First-principles data

compound	space group	case	functional	remark	result	experimental value
strontium copper germanide SrCuGe3	I4mm	-	PBEsol	-	incompressibility 73 GPa	-
RuAuZnSn intermetallic	F-43m	-	PBEsol	doubtful: differences from other cells or methods may come from unequal k-meshes, smearings or other settings; without LO-TO splitting	ω_max(Γ) 166 1/cm	-
indium gallium aluminum arsenide InGa5Al2As8	R3m	-	PET-OMAD-S (machine-learned potential)	-	lowest optical phonon frequency at Γ (imaginary shown as negative) 27.01 1/cm	-
B2 VRu	Pm-3m	(110) biaxial strain, ε∥ = +3%, ε⊥ = 0	r2SCAN	-	calculated energy gap 0.0 eV	unstrained VRu (CsCl type, Pm-3m): band gap = 0 eV (a metal, no gap)